Simulation summary

HISS predicts that interstitial C in monoclinic HfO2 (P21/c) (net spin 1 μB at charge -3 and 0 μB at charge -4, in a metastable form at charge -4) (remark: one charge is never the lowest (negative U); the same atoms are lower as another defect; such barriers missed their lab check, and real ones can be far lower) has a classical barrier for electron capture at charge state -3 (configuration-coordinate diagram) of 0.00 eV and a Marcus barrier for conduction-band electron capture by the -3 charge state of 0.00 eV.